Calculated properties

Task: estimate the r²SCAN result for the random-alloy phase of Cu$_2$ZnGe$_{0.375}$Sn$_{0.625}$S$_4$ (I$\bar{4}$2m, No. 121).
Answer: formation enthalpy -0.56 eV atom⁻¹

Q: What does r2SCAN+rVV10 give for the (10$\bar{1}$1) surface of BaC$_2$F$_2$O$_6$Pb$_2$ (R$\bar{3}$m, No. 166) (Pb termination above O (out of 3 O), F, C, 2 O (out of 3 O) and Ba, from the bulk band edges)?
A: The ionization energy is 5.66 eV.

Task: estimate the r²SCAN result for the (101) surface of scandium cobalt ruthenium carbide ScCo$_2$RuC (P4/mmm, No. 123) (CoRu termination above ScCoC).
Answer: electron work function 4.23 eV

Task: estimate the r2SCAN+rVV10 result for AsNi$_2$Te$_2$ (P6$_3$/mmc, No. 194).
Answer: layer thickness d (between outermost atomic centres) 5.18 Å, layer strain upon isolation from the bulk -1.2 %, basal spacing of the crystal 8.26 Å and distance of closest approach between atoms of different layers 3.85 Å

Task: estimate the HSE06 result for the random-alloy phase of Lu$_2$Ti$_{0.2}$Sn$_{1.8}$O$_7$ (Fd$\bar{3}$m, No. 227).
Answer: calculated fundamental gap including spin–orbit effects 4.62 eV and calculated E$_g$ bowing factor -2.36 eV

Task: estimate the r2SCAN+rVV10 result for the (10-2) surface of C9H4FeN2O4 (P21/c) (ending in OH over H).
Answer: surface energy 0.23 J/m2

Task: estimate the r²SCAN result for the (001) surface of AgBaSScSe$_2$ (Cmcm, No. 63) (half a plane of BaAgS termination above Se, from the bulk band edges).
Answer: electron affinity χ 2.83 eV

Q: What does r2SCAN+rVV10 with HSE06 band edges give for a Li interstitial defect in platinum sulfide PtS$_2$ (R$\bar{3}$m, No. 166)?
A: The E(+/0) - E$_{VBM}$ is 1.36 eV and the E$_{CBM}$ - E(+/0) is 0.40 eV.

Q: What does r2SCAN+U give for the (110) surface of K2NiF4-type CoLaO$_4$Sr (I4mm, No. 107) (half a plane of O termination above SrLaCoO$_2$)?
A: The outward displacement of the outermost O atoms relative to the slab centre is -0.25 Å.

Task: estimate the DD-RSH-CAM result for interstitial H in Y2ZnO4 (C2/m).
Answer: E(+/−) - E$_{VBM}$ 4.00 eV and E$_{CBM}$ - E(+/−) 2.02 eV

Task: estimate the r2SCAN+rVV10 result for the (001) surface of La$_6$P$_2$STe$_3$ (C2/m, No. 12) (S termination above La).
Answer: electron work function 3.47 eV

Q: What does HSE06 give for the random-alloy phase of Sr(Sc$_x$Tb$_{1-x}$)$_2$S$_4$ (x = 0.75) (Pnma, No. 62) (remark: 4f levels left out)?
A: The calculated E$_g$ bowing factor is 0.00 eV.

Task: estimate the PBE0 result for S replacing O neighboring Ca replacing Hf in baddeleyite-type HfO$_2$ (remark: Ca_Hf–S_O(+4) may not be converged; the host may rearrange around Ca_Hf(0)).
Answer: association energy (positive means attraction) for Ca$_\text{Hf}^{×}$ + S$_\text{O}^{••••}$ → (Ca$_\text{Hf}$–S$_\text{O}$)$^{••••}$ 3.11 eV

Q: What does r²SCAN give for an O monovacancy neighboring Nb replacing Ti in anatase O$_2$Ti?
A: The lowest calculated energy vs. the NN pair (charge +3, separation 3.87 Å) is -0.25 eV, the lowest calculated energy vs. the NN pair (charge +3, separation 4.24 Å) is -0.33 eV and the lowest calculated energy vs. the NN pair (charge +3, separation 4.27 Å) is -0.35 eV.

Q: What does r²SCAN give for Ge at infinite dilution in post-perovskite CaIrO$_3$ (remark: it replaces Ir)?
A: The enthalpy of solution at saturation is 0.79 eV and the volume change of the host lattice is -3.9 Å³ per solute atom.

Q: What does HSE06 give for an In monovacancy in In$_3$O$_4$P (P6$_3$, No. 173)?
A: The E(0/−) - E$_{VBM}$ is 0.02 eV and the E$_{CBM}$ - E(0/−) is 1.17 eV.

Task: estimate the r2SCAN with HSE06 band edges result for Si replacing B in yttrium tungsten boride YWB$_4$ (Pbam, No. 55) (Wyckoff site 4h, x = 0.21, y = 0.81, z = 0.5, growth conditions giving the lowest defect formation energy).
Answer: formation energy (E$_F$ = E$_g$/2) 0.95 eV

Q: What does r2SCAN+rVV10 give for the (001) surface of GdFeO3-type BaS$_3$Zr (2 S termination above S)?
A: The surface energy is 0.77 J/m2.

Task: estimate the r2SCAN+U result for the (001) surface of Ca2NiWO6 (P21/c) (ending in half a plane of Ca2O2 over 2 O, from the bulk band edges).
Answer: ionization energy 4.43 eV

Task: estimate the r2SCAN+rVV10 with HSE06 band edges result for O replacing Sb in strontium magnesium antimonide Sr$_2$MgSb$_2$ (Cmc2$_1$, No. 36) (4a position (0, 0.17, 0.74), optimal growth conditions for forming this defect).
Answer: E$_{form}$ at the VBM (q = +1) 1.45 eV, E$_{form}$ at the VBM (q = 0) 2.43 eV, E$_{form}$ at the VBM (q = -1) 3.72 eV, E$_{form}$ at the VBM (q = -2) 5.18 eV and E$_{form}$ at the VBM (q = -3) 7.10 eV

Task: estimate the HSE06 result for the random-alloy phase of (V$_x$In$_{1-x}$)$_2$O$_3$ (x = 0.125) (R$\bar{3}$c, No. 167).
Answer: calculated band-gap energy 1.51 eV

Q: What does r²SCAN give for the (110) surface of spinel MnS$_4$Sc$_2$ (half a plane of S termination above half a plane of Sc, half a plane of S and MnScS$_2$, from the bulk band edges)?
A: The electron affinity χ is 4.56 eV.

Q: What does RPA+ on HSE06's orbitals give for diffusion of the Cl$_\text{O}$-V$_\text{O}$ complex in tetragonal O$_3$SrTi (charge state +3) (remark: The guest and the vacancy have formal charges of one sign, so they may repel, and be kept together only by the definition; this method missed its lab check)?
A: The 3D migration barrier is 0.61 eV.

Task: estimate the r2SCAN with HSE06 band edges result for a H interstitial defect in Ba$_2$O$_7$Si$_2$Zn (C2/c, No. 15) (Δμ at the growth limit of lowest defect ΔH$_f$).
Answer: E$_{form}$ at the VBM (q = +1) -1.81 eV and E$_{form}$ at the VBM (q = -1) 6.10 eV